Compound & Space group & Case & Method & Energy relative to the I-42d order [meV/atom] \\
\hline
ZnSnAs2 & Ama2 & - & r²SCAN & 21.48 \\
tetragonal LiAlO$_2$ & #122 & I$\bar{4}$ configuration & MS2 & 0.000 \\